Computed values

Q: What does HSE06 give for Fr₃CuAg₂Bi₂ in C2/m?
A: The average Bi-site bond length (3 nearest neighbors) is 2.731 Å.